Simulation summary

TaMoSi (P6̄2m) was studied in BEEF-vdW, where its volume equals 15 Å³ per atom.
RuN2 (Pnnm) (at 9 GPa) was studied in PBEsol, where its volume equals 9 Å³ per atom.
Within HSE06, Sr₂CaRuO₆ (I4/m) is found to have a volume of 13 Å³ per atom.
Within r2SCAN, ordered Hg₀.₄Zn₀.₆S₀.₂Se₀.₈ (R3m) (+1.2% biaxial strain parallel to (112̄0)) is found to have a volume of 25 Å³ per atom.
Within revM06, SrGeN₂ (I4̄2d) is found to have a volume of 14 Å³ per atom.
TaMoS3Te (P3m1) (+1% biaxial strain in the (0001) plane) was studied in r2SCAN+D3(BJ), where its volume equals 21 Å³ per atom.
Within HSE06, Nb₆VPt (Pm3̄) is found to have a volume of 17 Å³ per atom.
Mg₃GeS₄ (I4̄2m) was studied in r2SCAN+rVV10, where its volume equals 24 Å³ per atom.